Si: the Si(001) surface with 1 B, 1 Cl and 2 Si added, structure 96fc90 by PBEsol -> energy relative to the starting structure -0.08 eV